Simulation summary

crystal  symmetry  case  functional  remark  lowest stable charge state [e]
rhombohedral GaInO4Zn  No. 160  Sr-on-Ga substitution (Sr_Ga)  DD-RSH-CAM  a lower state may be missing; a further charge may be stable; this method missed its lab check  -1
zinc-blende InSb  F-43m  Cu on In's site  r²SCAN+rVV10 with HSE06 band edges  a charge may not be stable; a further charge may be stable; this method missed its lab check  -2
CaF2  Fm-3m  La on Ca's site  r²SCAN with HSE06 band edges  a further charge may be stable; this method missed its lab check  0.00
beta-Ga2O3  -  Ar at an interstitial site (Ar_i)  r²SCAN with HSE06 band edges  the carriers may be the host's own; a lower state may be missing  0.00
monoclinic ordered Sc0.125Al0.875N  No. 8  Fe-on-Al substitution (Fe_Al), ordered compound, not a random alloy, Wyckoff site 2a, 4 × N at d_avg = 1.91 Å  r²SCAN with HSE06 band edges  this method missed its lab check  -2
wurtzite AlN  No. 186  Li-on-Al substitution (Li_Al)  HSE  -  -2
yttrium aluminum garnet (Al5O12Y3)  -  Ta-on-Al substitution (Ta_Al), site 16a, first coordination shell 6 × O, average site–O distance 1.92 Å  DD-RSH-CAM  the carriers may be the host's own; a charge may not be stable  -2
3C-SiC  F-43m  Sc on C's site  r²SCAN with HSE06 band edges  this method missed its lab check  0.00
monoclinic O2Zr  -  N at an interstitial site (N_i)  DD-RSH-CAM  a lower state may be missing; the guest may have taken a host atom's site; a further charge may be stable; this method missed its lab check  -3
zinc-blende Ge0.5Si0.5  -  Zn at an interstitial site (Zn_i)  HSE  a lower state may be missing; a further charge may be stable; this method missed its lab check  0.00
diamond cubic Si  Fd-3m  Ba on Si's site  DD-RSH-CAM  a charge may not be stable  -2
orthorhombic YF3  Pnma  Ge on Y's site  r²SCAN with HSE06 band edges  the carriers may be the host's own; a charge may not be stable; this method missed its lab check  -3
2H-MoS2  No. 194  Co-on-Mo substitution (Co_Mo)  r²SCAN+rVV10 with HSE06 band edges  this method missed its lab check  -2
beta-N4Si3  No. 176  Mn at an interstitial site (Mn_i)  HSE  a lower state may be missing; the carriers may be the host's own; a charge may not be stable; this method missed its lab check  -3